Ti₂Si₃C₅ in P3m1, No. 156 was studied in PBEsol+DMFT, where its largest lasting magnetic moment of any d shell in the paramagnetic regime equals 0.000 Bohr magnetons and its maximum instantaneous local moment of a d shell equals 1.463 Bohr magnetons.